First-principles data

r²SCAN run on CsRbS₂ [Pmc2₁] finished: static dielectric constant ε_0 = 8